Computed values

r2SCAN+rVV10 gives SmCrB4 in Pbam a formation energy of -0.7 eV/atom.
Experiment gives ZrSiO4 (I41/amd) a formation enthalpy of -2033.4 kJ/mol (zircon, 298 K). PBE0 gives zircon (ZrSiO₄) a formation energy of -3.3 eV/atom.
HSE06 gives wurtzite-kesterite Ag₂ZnSnS₄ a formation energy of -0.5 eV/atom.
r²SCAN gives monoclinic Na₁₆Pt₇ZrH₁₆F₆₄ in C2/m, #12 a formation energy of -2.2 eV/atom.
r2SCAN+rVV10 predicts that Ti₂GeC MAX phase in P6₃/mmc, #194 has a formation energy of -0.9 eV/atom.
HSE06 predicts that perovskite CaZrS3 in Pnma has a formation energy of -1.9 eV/atom.
r2SCAN+rVV10 gives monoclinic Cs₃Ag₂F₆ in C2/c, #15 a formation energy of -2.2 eV/atom.
r²SCAN predicts that tetragonal Ag₂MgSnS₄ in I-42m, #121 (no spin) has a formation energy of -0.7 eV/atom.
In the lab, CaO (Fm-3m) shows a formation enthalpy of -635.1 kJ/mol (cubic, 298 K). r2SCAN+rVV10 predicts that rock-salt CaO in Fm-3m has a formation energy of -3.3 eV/atom.
r2SCAN+rVV10 predicts that orthorhombic La₂Ni₂Cu in Immm, #71 has a formation energy of -0.2 eV/atom.
HSE06 predicts that tetragonal AgCuAl₂S₄ in I-42m, #121 has a formation energy of -0.9 eV/atom.
HSEsol predicts that In3Al8Sb12As in P1 has a formation energy of -0.2 eV/atom.
r²SCAN predicts that rhombohedral Zr₂AuZn₁₆ in R3m, #160 has a formation energy of -0.2 eV/atom.
HSE06 gives tetragonal PrCuAsO in P4/nmm, #129 a formation energy of -1.7 eV/atom.
r²SCAN predicts that CrNbI6 in R3 has a formation energy of -0.6 eV/atom.
r²SCAN predicts that monoclinic Fe₅AlSi₄ in P2₁, #4 has a formation energy of -0.3 eV/atom.
r2SCAN+U+rVV10 gives orthorhombic Ca₂MoO₄ in Pbca, #61 a formation energy of -2.8 eV/atom.
r²SCAN predicts that tetragonal SmAg₂Si₂ in I4/mmm, #139 has a formation energy of -0.5 eV/atom.
r2SCAN+rVV10 predicts that monoclinic Ac₅Te₇ in C2/m, #12 has a formation energy of -1.9 eV/atom.
r2SCAN+rVV10 gives tetragonal YZnAsO in P4/nmm, #129 a formation energy of -2.1 eV/atom.
r²SCAN gives ScCuSi in Pnma a formation energy of -0.7 eV/atom.
r2SCAN+rVV10 predicts that monoclinic RbSbCl₆ in C2/c, #15 has a formation energy of -1.4 eV/atom.
r²SCAN predicts that BeHgSi2P4 in I-4 has a formation energy of -0.3 eV/atom.
HSE06 predicts that monoclinic ordered Ga₀.₂₅Al₀.₇₅N in Cm, #8 has a formation energy of -1.3 eV/atom.